Sn3Ge7Si6 (R3m), neutral Si-on-Ge antisite (site 4 of 7), 48-atom cell; r2SCAN; mean outward shift of the defect site's first shell of neighbours -0.042 Å; largest shift of a host atom 0.043 Å
InAlN2 (No. 6), C_N (site 2 of 8), x_C = 6.25%; HSE06 (remark: doubtful: the run may have ended in a false, metastable or unconverged electronic or spin state); calculated widest gap near the Fermi level 1.336 eV; calculated gap between filled and empty levels 0.000 eV; net spin moment of the cell 0.000 μB; largest spin moment on one atom 0.000 μB; vs experiment: Al0.5In0.5N (alloy, wurtzite, P63mc): optical gap 2.56 eV (film, sputtered on sapphire, degenerate n-type 10^20-10^21 cm-3, Burstein-Moss shifted)
Y2VO5 (No. 15); r2SCAN+D3(BJ); energy of formation -3.44 eV/atom
Ti2RuB2 (No. 127); mBEEF (remark: doubtful: it includes the strain energy of another functional's geometry); energy of formation -0.91 eV/atom
Co2AsTe2, freestanding sheet; r2SCAN+SOC (remark: doubtful); work function 4.68 eV
Cd3Hg3S5Te (P3m1), Ga substituting for Hg (site 3 of 3), 1 in 9; HSE06 (remark: doubtful); net spin moment of the cell 0.000 μB; largest spin moment on one atom 0.000 μB
Zr3FeAl3Si2 (P-62m), (10-10) surface, 11.4 Å film; r2SCAN+rVV10; work function 3.66 eV
ScRhAu2 (No. 139), (100)-oriented surface, 3.9-Å-thick slab; r2SCAN (remark: doubtful); density of states within about 0.2 eV of the Fermi level 0.439 states/eV per atom
TaWNb2Co6Al6 (No. 107); WC (remark: doubtful: it includes the strain energy of another functional's geometry); energy of formation -0.19 eV/atom
HfPt3S3Se5 (No. 8), V_Se⁰ (site 2 of 5), 24-atom supercell, referenced to the pure elements; PET-OMat-S (machine-learned potential) (remark: doubtful: it includes the strain energy of another functional's geometry); defect formation energy 1.29 eV
Pd4AuSnAs2 (No. 71); HSE06; calculated band gap 0.00 eV
Bi2S3O12 (No. 15), Br_O (site 1 of 6), on 1 of 24 sublattice sites; GW (G0W0@r2SCAN); calculated gap between filled and empty levels 2.898 eV
Mg3Zn4S2Se5 (No. 160), V_Zn⁰ (site 3 of 4), 42-atom supercell, referenced to the pure elements; LDA (remark: doubtful: it includes the strain energy of another functional's geometry); defect formation energy 3.80 eV
Ag4Al5 (No. 12), Mg_Ag (next to 5 Ag and 7 Al), on 1 of 12 sublattice sites; r2SCAN (remark: doubtful); substitution energy -0.05 eV
Pd6Bi5AsSb2 (P1), middle pair; r2SCAN; density of states within about 0.4 eV of the Fermi level 0.440 states/eV per atom
Nb2CrMo3 (No. 166); optB88-vdW; density of states within about 0.4 eV of the Fermi level 1.140 states/eV per atom
Zr4C3Si (P63/mmc), neutral C interstitial, 64-atom cell; r2SCAN+D3(BJ)-ATM; density of states within about 0.4 eV of the Fermi level 0.221 states/eV per atom
CaPdZnGa (No. 160), (11-20)-oriented surface, 8.7-Å-thick slab; HSE06 (remark: doubtful: it includes the strain energy of another functional's geometry); surface energy 0.99 J/m2
Ir3CuZn4 (No. 139); PET-MAD-S 1.6 (machine-learned potential); volume 13.3 Å³/atom
Ta6Al7 (R-3m), (10-11) surface, 8.7 Å film; EAM (force field); surface energy 1.50 J/m2
α-PbO2-type TiO2, Er_Ti, on 1 of 16 sublattice sites; PBEsol; net spin moment of the cell 4 μB; largest spin moment on one atom 3.094 μB
A15 Nb3Pt (No. 223), Ni_Pt, x_Ni = 25%; HSE03 (remark: doubtful: the average over energy may be far from the value at the Fermi level itself, and can even change the other way); density of states within about 0.4 eV of the Fermi level 0.877 states/eV per atom
Zr4RuRh (No. 123), (101)-oriented surface, 6.2-Å-thick slab; optB88-vdW; density of states within about 0.2 eV of the Fermi level 0.900 states/eV per atom
Sr2TeBr2 (No. 166), Te_Br⁰, 35 atoms per supercell; ωB97X; calculated gap between filled and empty levels 5.415 eV; net spin moment of the cell 1 μB; largest spin moment on one atom 0.559 μB